{"formula": "double perovskite NaBa₂ReO₆", "xc": "HSE06", "optical dielectric constant": 3.88, "optical index n": 1.97, "birefringence δ": 0.000, "below-gap reflectance": 0.107, "αe [Å³ per formula unit]": 16.7}
{"formula": "KNbF6", "sg": "P42/mcm", "xc": "HSE06", "optical dielectric constant": 2.00, "optical index n": 1.41, "birefringence δ": 0.007, "below-gap reflectance": 0.029, "αe [Å³ per formula unit]": 7.98}
{"formula": "Ag6TeO6", "sg": "R-3", "xc": "HSE06", "optical dielectric constant": 5.24, "optical index n": 2.29, "birefringence δ": 0.029, "below-gap reflectance": 0.154, "αe [Å³ per formula unit]": 26.0}
{"formula": "Mg₃MoO₆", "sg": "#146", "xc": "HSE06", "optical dielectric constant": 3.99, "optical index n": 2.00, "birefringence δ": 0.025, "below-gap reflectance": 0.111, "αe [Å³ per formula unit]": 12.5}
{"formula": "Al5Sb3Te3", "sg": "Pmm2", "xc": "HSE06", "optical dielectric constant": 8.32, "optical index n": 2.89, "birefringence δ": 0.007, "below-gap reflectance": 0.235, "αe [Å³ per formula unit]": 57.0}
{"formula": "SnV₃O₈", "sg": "#8", "xc": "r2SCAN+U and HSE06", "optical dielectric constant": 5.29, "ionic dielectric constant": 18.1, "optical index n": 2.30, "birefringence δ": 0.307, "below-gap reflectance": 0.155, "αe [Å³ per formula unit]": 20.5}
{"formula": "HgZnSe2", "sg": "Pna21", "xc": "r2SCAN and r2SCAN+rVV10", "optical dielectric constant": 8.50, "ionic dielectric constant": 5.98, "optical index n": 2.92, "birefringence δ": 0.052, "below-gap reflectance": 0.239, "αe [Å³ per formula unit]": 17.4}
{"formula": "SnTaNbO6", "sg": "Cm", "xc": "r²SCAN", "remark": "has imaginary modes", "optical dielectric constant": 4.79, "optical index n": 2.19, "birefringence δ": 0.228, "below-gap reflectance": 0.139, "αe [Å³ per formula unit]": 17.8, "highest LO frequency of the IR-active modes [cm^-1]": 883}